First-principles data

At the PBEsol level, BaZnSi3 in I-4m2 shows a ΔH$_{f}$ of -0.24 eV/atom.

According to optB88-vdW, Fe5Pb in P-3m1 has a ΔH$_{f}$ of 0.25 eV/atom.

At the PET-MAD-S 1.6 (machine-learned potential) level, WVP$_{2}$ in Imm2, #44 shows a ΔH$_{f}$ of -0.66 eV/atom.

At the PBEsol level, Ga$_{2}$Na$_{2}$S$_{3}$Se in C2, #5 shows a ΔH$_{f}$ of -0.94 eV/atom.

At the HSE06 level, BaTeF$_{6}$ in C2/m, #12 (remark: doubtful) shows a ΔH$_{f}$ of -2.80 eV/atom.

At the PET-OMAD-S (machine-learned potential) level, RhAuMg$_{2}$ in P4/mmm, #123 shows a ΔH$_{f}$ of -0.53 eV/atom.

At the rVV10 level, W$_{2}$Nb$_{3}$TaC$_{3}$ in P3m1, #156 (remark: doubtful: it includes the strain energy of another functional's geometry) shows a ΔH$_{f}$ of -0.35 eV/atom.

At the TPSS level, Cd4Hg2S4TeSe in P1 (remark: doubtful: it includes the strain energy of another functional's geometry) shows a ΔH$_{f}$ of -0.40 eV/atom.

At the r²SCAN level, CuScGe in P-62m, #189 shows a ΔH$_{f}$ of -0.72 eV/atom.

At the PBEsol level, Ga3Al2N5 in I-4m2 shows a ΔH$_{f}$ of -0.93 eV/atom.

At the PBEsol level, ZnSiPSb in I212121 shows a ΔH$_{f}$ of -0.06 eV/atom.

At the r²SCAN level, PdGeS$_{4}$ in P2/m, #10 (remark: doubtful: it includes the strain energy of another functional's geometry) shows a ΔH$_{f}$ of -0.31 eV/atom.

At the HSE06 level, In$_{3}$AuBa$_{2}$ in Cm, #8 (remark: doubtful: it includes the strain energy of another functional's geometry) shows a ΔH$_{f}$ of -0.59 eV/atom.

At the PBEsol level, Nb$_{4}$Ti$_{2}$CN$_{5}$ in P3m1, #156 shows a ΔH$_{f}$ of -1.21 eV/atom.

At the PBEsol level, Rh3Ge2 in P-3m1 shows a ΔH$_{f}$ of -0.51 eV/atom.

At the optB86b-vdW level, HgSnBiAs in I212121 (remark: doubtful: it includes the strain energy of another functional's geometry) shows a ΔH$_{f}$ of 0.13 eV/atom.